Relaxed structures from a DFT study of Sc on Hf's site next to Sc on Hf's site in HfZrO4 (Pc)

They can include metastable forms and reference structures, such as a clean host or a free molecule. Learned potentials proposed many of the starting structures, and made any amorphous part.

A periodic cell (Hf22O96Sc2Zr24), relaxed in HSE06:
144
Lattice="-5.2703 -10.0914 5.0721 -5.2277 5.0457 -10.1443 5.2845 -5.0457 -10.1443" pbc="T T T"
Zr -0.122 -1.135 -17.815
O -1.382 -4.984 -16.562
O -1.31 0.191 -16.486
O -2.404 -2.706 -16.065
O -0.985 -2.392 -16.011
Hf -2.401 -6.193 -15.211
Sc 0.264 -3.973 -15.157
Sc -2.421 -0.943 -15.057
O -3.835 -5.238 -13.956
O -1.201 -4.871 -13.954
O -3.826 -0.101 -13.891
O -1.147 0.241 -13.912
O -4.451 -2.822 -13.531
O -4.523 -7.931 -13.402
O -1.899 -7.236 -13.416
O 0.751 -2.859 -13.386
O -1.885 -2.129 -13.313
Zr -2.744 -8.911 -12.663
Zr -0.133 -6.224 -12.686
Zr 2.478 -3.858 -12.695
Zr -2.734 -3.843 -12.694
Zr -0.136 -1.202 -12.655
Zr -5.378 -6.269 -12.638
Zr -2.75 1.222 -12.64
O -4.03 -10.307 -11.402
O -1.395 -9.913 -11.382
O -4.006 -5.222 -11.408
O 1.245 -5.235 -11.406
O -1.376 -4.859 -11.405
O 3.882 -4.827 -11.414
O -4.018 -0.17 -11.385
O -1.392 0.198 -11.377
O -3.321 -7.901 -10.874
O -0.687 -7.24 -10.863
O 1.944 -2.874 -10.86
O -3.328 -2.846 -10.882
O -5.949 -2.212 -10.914
O -3.325 2.213 -10.86
O -5.94 -7.225 -10.837
O -0.677 -2.176 -10.815
Hf 2.831 -6.21 -10.178
Hf -5.053 1.2 -10.151
Hf -2.445 -11.29 -10.132
Hf -5.048 -8.925 -10.141
Hf 0.205 -8.914 -10.127
Hf -2.418 -6.219 -10.14
Hf -5.049 -3.874 -10.14
Hf 0.201 -3.874 -10.133
Hf -2.433 -1.169 -10.133
O -3.803 -10.265 -8.877
O -3.795 -5.233 -8.879
O 1.463 -5.231 -8.876
O -6.427 -4.864 -8.874
O -1.174 -4.866 -8.878
O 4.079 -4.856 -8.904
O -3.812 -0.162 -8.873
O -6.421 0.164 -8.92
O -1.181 0.183 -8.866
O -1.159 -9.904 -8.847
O 3.415 -7.237 -8.448
O -7.141 -2.196 -8.385
O -4.54 2.2 -8.354
O -1.888 -12.258 -8.324
O -4.518 -7.901 -8.331
O 0.798 -7.907 -8.317
O -7.168 -7.194 -8.315
O -1.878 -7.234 -8.338
O -4.525 -2.886 -8.338
O 0.725 -2.871 -8.329
O -1.919 -2.176 -8.325
Zr 2.6 -8.957 -7.728
Zr -0.125 -11.253 -7.581
Zr -2.772 -8.908 -7.602
Zr -5.388 -6.224 -7.604
Zr -0.107 -6.227 -7.613
Zr -2.76 -3.874 -7.596
Zr 2.49 -3.885 -7.574
Zr -8.015 -3.845 -7.609
Zr -5.369 -1.193 -7.587
Zr -0.151 -1.184 -7.605
Zr -2.799 1.193 -7.575
O -4.036 -10.273 -6.317
O 1.23 -10.023 -6.326
O -1.442 -9.926 -6.3
O -9.272 -5.202 -6.331
O -4.019 -5.242 -6.332
O 1.222 -5.215 -6.32
O -6.653 -4.851 -6.324
O -1.392 -4.893 -6.333
O -3.981 -0.235 -6.336
O -1.394 0.199 -6.325
O -0.688 -12.231 -5.763
O -3.306 -7.905 -5.786
O -0.58 -7.264 -5.806
O -5.958 -7.232 -5.792
O -3.323 -2.886 -5.78
O 1.937 -2.864 -5.774
O -8.625 -2.777 -5.845
O -5.958 -2.219 -5.783
O -0.713 -2.19 -5.804
O -3.434 2.233 -5.817
Hf 0.189 -13.939 -5.088
Hf -2.484 -11.299 -5.052
Hf -5.079 -8.92 -5.062
Hf -7.685 -6.211 -5.064
Hf -2.427 -6.225 -5.067
Hf -5.062 -3.882 -5.064
Hf 0.184 -3.859 -5.063
Hf -2.451 -1.177 -5.081
Hf 0.039 -8.994 -4.979
O -3.832 -10.273 -3.792
O -1.234 -9.949 -3.764
O -9.083 -5.216 -3.812
O -3.802 -5.248 -3.806
O -6.446 -4.87 -3.792
O -1.191 -4.875 -3.809
O -3.831 -0.216 -3.79
O -1.211 0.186 -3.813
O -4.545 -7.91 -3.262
O -1.872 -7.272 -3.306
O -7.18 -7.222 -3.265
O -4.559 -2.885 -3.252
O 0.711 -2.818 -3.275
O -1.923 -2.178 -3.268
O -1.926 -12.288 -3.243
Zr -2.804 -8.913 -2.514
Zr -5.419 -6.235 -2.52
Zr -0.132 -6.214 -2.542
Zr -2.784 -3.856 -2.536
Zr -0.155 -1.159 -2.54
O -4.046 -10.281 -1.251
O -4.051 -5.227 -1.258
O -1.41 -4.872 -1.281
O -1.418 -9.911 -1.25
O -0.717 -2.176 -0.767
O -3.371 -7.897 -0.742
O -6.007 -7.249 -0.728
O -3.341 -2.868 -0.718
Hf -2.461 -11.26 0.017
Hf -5.1 -8.918 0.007
Hf -2.446 -6.242 -0.028
O -3.832 -10.24 1.265
O -3.825 -5.267 1.257
O -4.573 -7.897 1.808

A periodic cell (Hf22O96Sc2Zr24, charge -2), relaxed in HSE06:
144
Lattice="-5.2703 -10.0914 5.0721 -5.2277 5.0457 -10.1443 5.2845 -5.0457 -10.1443" pbc="T T T"
Zr -0.109 -1.199 -17.705
O -1.404 -4.907 -16.51
O -1.39 0.203 -16.467
O -0.704 -2.17 -15.945
Hf -2.405 -6.211 -15.209
Sc 0.243 -3.841 -15.185
Hf -2.401 -1.188 -15.217
O -1.177 0.19 -13.95
O -3.802 -5.227 -13.949
O -1.192 -4.868 -13.946
O -3.8 -0.18 -13.95
O -4.522 -7.907 -13.407
O -1.892 -7.231 -13.4
O -4.519 -2.871 -13.405
O -1.9 -2.163 -13.394
O 0.741 -2.869 -13.336
Zr -2.743 -8.928 -12.651
Zr -5.373 -6.232 -12.668
Zr -0.128 -6.202 -12.695
Zr -2.738 -3.868 -12.688
Zr 2.49 -3.855 -12.678
Zr -0.11 -1.182 -12.687
Zr -2.75 1.178 -12.684
O -4.047 -10.219 -11.434
O -1.354 -9.883 -11.411
O -4.002 -5.22 -11.403
O 1.243 -5.234 -11.39
O 3.877 -4.861 -11.399
O -1.375 -4.849 -11.399
O -4.001 -0.186 -11.409
O -1.379 0.194 -11.403
O -3.319 -7.884 -10.855
O -5.944 -7.225 -10.857
O -0.685 -7.218 -10.851
O -3.309 -2.852 -10.855
O -5.939 -2.184 -10.87
O -3.321 2.194 -10.886
O 1.951 -2.872 -10.819
O -0.682 -2.176 -10.845
Sc -2.429 -11.294 -10.118
Hf -5.049 -8.927 -10.141
Hf 0.178 -8.93 -10.146
Hf -2.417 -6.219 -10.137
Hf 2.829 -6.224 -10.138
Hf -5.044 -3.858 -10.135
Hf 0.203 -3.866 -10.138
Hf -2.419 -1.162 -10.131
Hf -5.047 1.176 -10.146
O -3.833 -10.264 -8.875
O -1.176 -9.89 -8.853
O -3.802 -5.218 -8.874
O 1.45 -5.227 -8.871
O -6.428 -4.866 -8.878
O -1.175 -4.862 -8.87
O 4.082 -4.871 -8.865
O -3.808 -0.165 -8.879
O -6.432 0.183 -8.89
O -1.161 0.167 -8.877
O -4.543 2.193 -8.37
O -1.89 -12.278 -8.282
O -4.534 -7.906 -8.332
O 0.71 -7.915 -8.33
O -7.166 -7.22 -8.337
O -1.917 -7.216 -8.325
O 3.333 -7.227 -8.339
O -4.537 -2.864 -8.325
O 0.712 -2.872 -8.32
O -7.159 -2.183 -8.347
O -1.914 -2.176 -8.327
Zr -0.161 -11.275 -7.61
Zr -2.769 -8.935 -7.626
Zr 2.49 -8.918 -7.597
Zr -5.393 -6.23 -7.604
Zr -0.14 -6.237 -7.602
Zr -8.023 -3.853 -7.601
Zr -2.77 -3.857 -7.594
Zr 2.488 -3.866 -7.601
Zr -5.388 -1.154 -7.58
Zr -0.142 -1.178 -7.596
Zr -2.797 1.216 -7.541
O -4.017 -10.282 -6.325
O 1.213 -10.274 -6.329
O -1.403 -9.904 -6.32
O -9.284 -5.231 -6.334
O -4.028 -5.236 -6.329
O 1.225 -5.228 -6.331
O -6.654 -4.866 -6.334
O -1.402 -4.866 -6.329
O -4 -0.227 -6.333
O -1.386 0.18 -6.329
O -0.695 -12.272 -5.762
O -3.331 -7.907 -5.791
O 1.91 -7.907 -5.789
O -5.957 -7.238 -5.801
O -0.705 -7.231 -5.784
O -8.588 -2.857 -5.798
O -3.326 -2.876 -5.774
O 1.919 -2.851 -5.787
O -5.961 -2.204 -5.786
O -0.713 -2.192 -5.793
O -3.351 2.202 -5.837
Hf 0.193 -13.966 -5.057
Hf -2.436 -11.271 -5.061
Hf -5.067 -8.917 -5.064
Hf 0.181 -8.923 -5.07
Hf -7.697 -6.223 -5.069
Hf -2.448 -6.226 -5.068
Hf -5.071 -3.875 -5.058
Hf 0.181 -3.868 -5.071
Hf -2.466 -1.157 -5.071
O -3.813 -10.274 -3.798
O -1.192 -9.911 -3.795
O -9.06 -5.218 -3.814
O -3.816 -5.226 -3.801
O -6.446 -4.876 -3.81
O -1.192 -4.867 -3.807
O -3.817 -0.197 -3.783
O -1.193 0.178 -3.808
O -4.54 -7.914 -3.266
O -7.17 -7.233 -3.288
O -1.917 -7.223 -3.262
O -4.555 -2.871 -3.256
O 0.704 -2.868 -3.268
O -1.922 -2.18 -3.259
O -1.926 -12.262 -3.242
Zr -2.78 -8.907 -2.528
Zr -5.43 -6.234 -2.504
Zr -0.147 -6.226 -2.538
Zr -2.786 -3.858 -2.527
Zr -0.158 -1.178 -2.533
O -4.034 -10.273 -1.258
O -1.404 -9.9 -1.255
O -4.025 -5.238 -1.255
O -1.402 -4.862 -1.267
O -3.333 -7.907 -0.718
O -5.96 -7.253 -0.745
O -3.349 -2.863 -0.716
O -0.725 -2.193 -0.73
Hf -2.451 -11.261 0.004
Hf -5.091 -8.905 0.001
Hf -2.451 -6.217 0.004
O -3.829 -10.272 1.271
O -3.836 -5.229 1.267
O -4.559 -7.914 1.805

A periodic cell (Hf22O96Sc2Zr24), relaxed in DD-r2SCAN (20.5% exact exchange):
144
Lattice="-5.2573 -10.0683 5.0593 -5.2122 5.0342 -10.1186 5.2723 -5.0342 -10.1186" pbc="T T T"
Zr -0.118 -1.133 -17.767
O -1.363 -4.965 -16.515
O -1.296 0.193 -16.443
O -2.411 -2.715 -16.004
O -0.99 -2.386 -15.954
Hf -2.392 -6.175 -15.173
Sc 0.26 -3.968 -15.124
Sc -2.417 -0.939 -15.022
O -3.828 -5.234 -13.92
O -1.204 -4.852 -13.919
O -3.822 -0.106 -13.858
O -1.149 0.25 -13.878
O -4.443 -2.825 -13.484
O -4.516 -7.924 -13.356
O -1.899 -7.208 -13.37
O 0.74 -2.863 -13.341
O -1.888 -2.111 -13.266
Zr -0.129 -6.209 -12.654
Zr 2.474 -3.851 -12.663
Zr -2.722 -3.834 -12.66
Zr -2.734 -8.892 -12.63
Zr -5.359 -6.251 -12.606
Zr -0.131 -1.195 -12.622
Zr -2.739 1.217 -12.608
O -4.01 -10.285 -11.371
O -1.381 -9.887 -11.351
O -3.985 -5.213 -11.377
O 1.252 -5.226 -11.376
O -1.362 -4.844 -11.373
O 3.882 -4.811 -11.383
O -3.995 -0.174 -11.355
O -1.376 0.202 -11.347
O -5.927 -2.203 -10.872
O -3.306 -7.886 -10.832
O -5.918 -7.204 -10.795
O -0.679 -7.219 -10.821
O 1.944 -2.871 -10.819
O -3.314 -2.844 -10.838
O -0.669 -2.166 -10.773
O -3.31 2.203 -10.818
Hf 2.825 -6.193 -10.151
Hf -2.437 -11.261 -10.105
Hf -5.033 -8.904 -10.113
Hf 0.206 -8.896 -10.1
Hf -2.41 -6.202 -10.113
Hf -5.034 -3.868 -10.113
Hf 0.203 -3.867 -10.106
Hf -2.424 -1.164 -10.107
Hf -5.037 1.194 -10.125
O -3.799 -10.249 -8.855
O -3.791 -5.228 -8.858
O 1.453 -5.225 -8.856
O -6.416 -4.845 -8.854
O -1.176 -4.847 -8.856
O 4.062 -4.837 -8.881
O -3.806 -0.169 -8.853
O -6.408 0.17 -8.9
O -1.161 -9.875 -8.827
O -1.184 0.192 -8.845
O 3.397 -7.208 -8.412
O -7.128 -2.18 -8.352
O -1.889 -12.22 -8.291
O -4.512 -7.893 -8.298
O 0.788 -7.9 -8.284
O -7.156 -7.165 -8.282
O -1.879 -7.206 -8.304
O -4.519 -2.892 -8.304
O 0.718 -2.875 -8.295
O -1.92 -2.16 -8.292
O -4.536 2.183 -8.321
Zr 2.593 -8.934 -7.704
Zr -0.122 -11.227 -7.56
Zr -2.761 -8.889 -7.582
Zr -5.371 -6.207 -7.584
Zr -0.104 -6.211 -7.593
Zr -2.749 -3.866 -7.576
Zr 2.486 -3.876 -7.555
Zr -7.991 -3.838 -7.59
Zr -5.351 -1.19 -7.569
Zr -0.148 -1.18 -7.585
Zr -2.788 1.189 -7.557
O -4.015 -10.253 -6.3
O 1.238 -10.009 -6.306
O -1.427 -9.899 -6.284
O -9.238 -5.193 -6.313
O -3.998 -5.234 -6.314
O 1.228 -5.206 -6.303
O -1.378 -4.877 -6.315
O -6.625 -4.836 -6.307
O -3.959 -0.239 -6.321
O -1.381 0.203 -6.308
O -3.292 -7.892 -5.757
O -5.936 -7.211 -5.763
O -0.575 -7.242 -5.777
O -8.598 -2.774 -5.817
O -5.938 -2.209 -5.753
O -0.706 -2.18 -5.775
O -3.425 2.226 -5.791
O -0.682 -12.199 -5.734
O -3.309 -2.884 -5.749
O 1.937 -2.862 -5.745
Hf 0.189 -13.909 -5.073
Hf -7.665 -6.194 -5.051
Hf -2.419 -6.208 -5.054
Hf -2.443 -1.172 -5.066
Hf -2.476 -11.269 -5.039
Hf 0.045 -8.974 -4.968
Hf -5.064 -8.9 -5.048
Hf -5.048 -3.874 -5.05
Hf 0.184 -3.852 -5.049
O -3.828 -10.256 -3.784
O -1.235 -9.916 -3.758
O -9.066 -5.212 -3.804
O -3.799 -5.244 -3.797
O -6.436 -4.851 -3.785
O -1.196 -4.855 -3.801
O -3.828 -0.223 -3.783
O -1.214 0.194 -3.805
O -1.874 -7.242 -3.285
O 0.702 -2.822 -3.254
O -1.928 -12.247 -3.223
O -4.54 -7.902 -3.241
O -7.169 -7.194 -3.245
O -4.554 -2.89 -3.231
O -1.925 -2.161 -3.246
Zr -2.794 -8.893 -2.506
Zr -5.402 -6.218 -2.513
Zr -0.131 -6.198 -2.535
Zr -2.774 -3.849 -2.528
Zr -0.152 -1.154 -2.532
O -4.03 -5.219 -1.253
O -1.397 -4.856 -1.276
O -4.026 -10.262 -1.246
O -1.405 -9.885 -1.246
O -3.358 -7.883 -0.725
O -5.989 -7.229 -0.712
O -3.328 -2.866 -0.701
O -0.711 -2.166 -0.748
Hf -2.454 -11.232 0.017
Hf -5.086 -8.9 0.007
Hf -2.439 -6.225 -0.025
O -3.83 -10.224 1.261
O -3.821 -5.26 1.255
O -4.569 -7.89 1.814

A periodic cell (Hf22O96Sc2Zr24, charge -2), relaxed in DD-r2SCAN (20.5% exact exchange):
144
Lattice="-5.2573 -10.0683 5.0593 -5.2122 5.0342 -10.1186 5.2723 -5.0342 -10.1186" pbc="T T T"
Zr -0.104 -1.195 -17.662
O -1.388 -4.89 -16.465
O -1.374 0.207 -16.427
O -0.697 -2.16 -15.893
Hf -2.397 -6.195 -15.171
Hf -2.393 -1.182 -15.18
Sc 0.24 -3.838 -15.15
O -3.799 -5.224 -13.917
O -1.195 -4.851 -13.913
O -3.797 -0.188 -13.918
O -1.181 0.197 -13.919
O -4.517 -7.902 -13.362
O -1.893 -7.204 -13.355
O -4.515 -2.877 -13.361
O -1.903 -2.146 -13.35
O 0.73 -2.875 -13.291
Zr -0.125 -6.187 -12.664
Zr -2.729 -3.861 -12.657
Zr -0.109 -1.179 -12.656
Zr -2.741 1.173 -12.653
Zr -2.733 -8.91 -12.621
Zr -5.356 -6.216 -12.637
Zr 2.485 -3.849 -12.648
O -4.025 -10.201 -11.402
O -1.339 -9.855 -11.384
O -3.982 -5.213 -11.374
O 1.25 -5.226 -11.362
O -1.363 -4.835 -11.37
O 3.877 -4.846 -11.371
O -3.982 -0.19 -11.381
O -1.366 0.197 -11.374
O -3.306 -7.871 -10.815
O -5.923 -7.205 -10.817
O -0.678 -7.198 -10.809
O 1.951 -2.871 -10.778
O -3.297 -2.85 -10.815
O -5.919 -2.176 -10.829
O -0.676 -2.168 -10.804
O -3.308 2.184 -10.846
Sc -2.425 -11.265 -10.095
Hf -5.035 -8.909 -10.116
Hf 0.179 -8.912 -10.12
Hf -2.41 -6.202 -10.112
Hf 2.822 -6.207 -10.113
Hf -5.031 -3.853 -10.111
Hf 0.203 -3.86 -10.114
Hf -2.413 -1.158 -10.107
Hf -5.034 1.17 -10.122
O -3.831 -10.248 -8.855
O -3.799 -5.214 -8.855
O 1.438 -5.224 -8.852
O -6.418 -4.847 -8.859
O -1.18 -4.843 -8.851
O -3.805 -0.174 -8.861
O -6.423 0.191 -8.87
O -1.167 0.175 -8.857
O -1.18 -9.861 -8.836
O 4.064 -4.853 -8.847
O -4.529 -7.899 -8.301
O 0.702 -7.908 -8.298
O -7.155 -7.192 -8.305
O -1.919 -7.189 -8.294
O 3.318 -7.199 -8.308
O -4.533 -2.87 -8.293
O 0.703 -2.878 -8.289
O -7.148 -2.167 -8.316
O -1.916 -2.16 -8.295
O -4.538 2.176 -8.339
O -1.894 -12.238 -8.249
Zr -0.159 -11.248 -7.592
Zr -2.761 -8.917 -7.608
Zr 2.486 -8.899 -7.578
Zr -5.378 -6.214 -7.586
Zr -0.138 -6.221 -7.584
Zr -2.761 -3.85 -7.575
Zr 2.483 -3.859 -7.584
Zr -8 -3.847 -7.583
Zr -5.373 -1.152 -7.563
Zr -0.141 -1.174 -7.579
Zr -2.787 1.209 -7.525
O -3.999 -10.263 -6.309
O 1.22 -10.254 -6.313
O -1.39 -9.878 -6.304
O -9.25 -5.223 -6.318
O -4.008 -5.228 -6.314
O 1.231 -5.22 -6.316
O -6.628 -4.851 -6.318
O -1.389 -4.852 -6.313
O -3.979 -0.234 -6.32
O -1.373 0.182 -6.313
O -3.319 -7.894 -5.763
O 1.908 -7.893 -5.76
O -5.938 -7.218 -5.774
O -0.7 -7.211 -5.756
O -8.562 -2.855 -5.771
O 1.917 -2.85 -5.76
O -5.942 -2.195 -5.76
O -0.708 -2.184 -5.766
O -3.338 2.189 -5.811
O -0.689 -12.239 -5.734
O -3.313 -2.875 -5.746
Hf -5.055 -8.9 -5.052
Hf 0.18 -8.906 -5.058
Hf -7.678 -6.207 -5.057
Hf -2.442 -6.21 -5.056
Hf 0.181 -3.863 -5.059
Hf -2.458 -1.154 -5.059
Hf 0.191 -13.936 -5.046
Hf -2.43 -11.243 -5.05
Hf -5.058 -3.869 -5.046
O -3.812 -10.259 -3.792
O -1.198 -9.881 -3.789
O -9.046 -5.216 -3.806
O -3.815 -5.223 -3.794
O -6.438 -4.857 -3.804
O -1.198 -4.849 -3.801
O -3.815 -0.206 -3.778
O -1.198 0.184 -3.801
O -7.159 -7.206 -3.271
O -1.929 -12.222 -3.223
O -4.536 -7.907 -3.247
O -1.921 -7.195 -3.243
O -4.552 -2.877 -3.237
O 0.694 -2.873 -3.25
O -1.925 -2.165 -3.24
Zr -2.773 -8.889 -2.523
Zr -5.415 -6.218 -2.5
Zr -0.146 -6.211 -2.532
Zr -2.779 -3.852 -2.522
Zr -0.157 -1.174 -2.528
O -4.016 -10.254 -1.255
O -1.393 -9.874 -1.252
O -4.006 -5.23 -1.253
O -1.391 -4.848 -1.264
O -3.321 -7.894 -0.703
O -5.941 -7.231 -0.73
O -3.337 -2.86 -0.702
O -0.72 -2.184 -0.716
Hf -2.446 -11.234 0.002
Hf -5.079 -8.887 0
Hf -2.446 -6.201 0.003
O -3.828 -10.257 1.264
O -3.834 -5.225 1.261
O -4.556 -7.907 1.811

A periodic cell (Hf22O96Sc2Zr24), relaxed in r2SCAN:
144
Lattice="-5.2808 -10.1022 5.078 -5.2348 5.0511 -10.1561 5.2962 -5.0511 -10.1561" pbc="T T T"
Zr -0.116 -1.135 -17.836
O -1.369 -4.983 -16.573
O -1.302 0.199 -16.502
O -2.431 -2.726 -16.058
O -0.984 -2.391 -16.009
Hf -2.401 -6.196 -15.232
Sc 0.265 -3.987 -15.184
Sc -2.424 -0.938 -15.081
O -3.84 -5.255 -13.972
O -1.205 -4.867 -13.969
O -3.835 -0.108 -13.908
O -1.148 0.253 -13.93
O -4.468 -2.838 -13.533
O -4.54 -7.953 -13.407
O -1.911 -7.231 -13.421
O 0.741 -2.876 -13.39
O -1.9 -2.116 -13.311
Zr -2.744 -8.922 -12.679
Zr -5.381 -6.273 -12.655
Zr -0.129 -6.23 -12.703
Zr 2.486 -3.864 -12.713
Zr -2.734 -3.848 -12.709
Zr -0.13 -1.201 -12.672
Zr -2.749 1.222 -12.656
O -4.03 -10.322 -11.409
O -1.39 -9.92 -11.389
O -4.005 -5.231 -11.416
O 1.255 -5.244 -11.416
O -1.37 -4.859 -11.412
O 3.897 -4.826 -11.423
O -4.016 -0.175 -11.394
O -1.385 0.203 -11.386
O -3.321 -7.91 -10.871
O -0.683 -7.247 -10.86
O -3.328 -2.851 -10.874
O 1.953 -2.878 -10.857
O -5.953 -2.212 -10.909
O -3.324 2.213 -10.856
O -5.944 -7.23 -10.832
O -0.672 -2.176 -10.81
Hf -5.054 -8.935 -10.154
Hf -2.418 -6.223 -10.153
Hf 2.839 -6.214 -10.192
Hf -5.054 -3.881 -10.153
Hf -5.058 1.199 -10.165
Hf -2.446 -11.3 -10.144
Hf 0.209 -8.926 -10.139
Hf 0.205 -3.88 -10.146
Hf -2.432 -1.168 -10.147
O -3.811 -10.285 -8.888
O -1.161 -9.905 -8.859
O -3.802 -5.249 -8.891
O 1.465 -5.245 -8.889
O -6.439 -4.86 -8.886
O -1.176 -4.861 -8.888
O 4.084 -4.85 -8.916
O -3.818 -0.172 -8.886
O -6.43 0.173 -8.933
O -1.184 0.195 -8.878
O 3.407 -7.227 -8.443
O -7.163 -2.185 -8.384
O -4.56 2.188 -8.353
O -1.901 -12.259 -8.323
O -4.535 -7.922 -8.329
O 0.789 -7.928 -8.317
O -7.191 -7.187 -8.313
O -1.891 -7.228 -8.336
O -4.543 -2.904 -8.334
O 0.717 -2.887 -8.327
O -1.933 -2.165 -8.323
Zr 2.607 -8.963 -7.735
Zr -0.12 -11.265 -7.589
Zr -2.772 -8.918 -7.612
Zr -5.393 -6.228 -7.615
Zr -0.102 -6.233 -7.623
Zr -8.025 -3.851 -7.621
Zr -2.759 -3.879 -7.606
Zr 2.499 -3.889 -7.586
Zr -5.373 -1.193 -7.601
Zr -0.147 -1.184 -7.617
Zr -2.798 1.193 -7.589
O -4.037 -10.288 -6.32
O 1.242 -10.041 -6.327
O -1.437 -9.932 -6.304
O -4.018 -5.252 -6.334
O -9.281 -5.212 -6.334
O 1.231 -5.223 -6.324
O -6.657 -4.85 -6.327
O -1.387 -4.894 -6.335
O -3.977 -0.244 -6.342
O -1.39 0.204 -6.329
O -0.684 -12.243 -5.753
O -3.307 -7.915 -5.776
O -0.577 -7.27 -5.796
O -5.963 -7.238 -5.783
O -3.323 -2.892 -5.767
O 1.946 -2.868 -5.764
O -8.636 -2.78 -5.838
O -5.964 -2.218 -5.771
O -0.709 -2.19 -5.795
O -3.441 2.235 -5.81
Hf 0.192 -13.956 -5.096
Hf -2.486 -11.307 -5.06
Hf -5.085 -8.931 -5.07
Hf -7.696 -6.214 -5.072
Hf -2.429 -6.229 -5.074
Hf -5.069 -3.887 -5.071
Hf 0.186 -3.865 -5.07
Hf -2.451 -1.177 -5.088
Hf 0.047 -9.005 -4.988
O -3.84 -10.292 -3.798
O -1.236 -9.948 -3.771
O -3.811 -5.264 -3.811
O -9.1 -5.231 -3.818
O -6.46 -4.865 -3.798
O -1.196 -4.868 -3.814
O -3.841 -0.228 -3.798
O -1.215 0.197 -3.82
O -4.565 -7.931 -3.254
O -1.887 -7.263 -3.295
O -7.205 -7.216 -3.258
O 0.701 -2.834 -3.266
O -1.937 -2.166 -3.258
O -1.941 -12.285 -3.235
O -4.578 -2.902 -3.243
Zr -2.806 -8.922 -2.518
Zr -5.425 -6.239 -2.525
Zr -0.131 -6.218 -2.546
Zr -2.786 -3.861 -2.54
Zr -0.152 -1.157 -2.544
O -4.052 -5.237 -1.254
O -1.407 -4.871 -1.277
O -4.048 -10.297 -1.248
O -1.415 -9.916 -1.248
O -3.374 -7.906 -0.726
O -6.016 -7.256 -0.713
O -3.343 -2.872 -0.703
O -0.714 -2.175 -0.749
Hf -2.464 -11.269 0.014
Hf -5.108 -8.93 0.004
Hf -2.449 -6.246 -0.028
O -3.842 -10.261 1.265
O -3.833 -5.281 1.26
O -4.594 -7.919 1.82
